First-principles data

formula  space group  system  method  remark  result
Ti2Cd  I4/mmm  on the lattice of Ti2Zn  PBEsol  without LO-TO splitting  top optical phonon 326 cm⁻¹
ordered In0.375Al0.625P0.75As0.25  No. 160  -  r2SCAN-L  -  calculated smallest direct gap 1.301 eV
zincblende magnesium selenide  No. 216  +1% biaxial strain in the (110) plane  PET-OMAD-S (machine-learned potential)  -  energy relative to the unstrained cell 1.040 meV/atom; mean in-plane stress, positive in tension 0.635 GPa
MgInAlSe2S2  C2  -  HSE03  doubtful: it includes the strain energy of another functional's geometry  energy of mixing from MgInAlSe4 and MgInAlS4 in the I-4 structure 2.897 meV/atom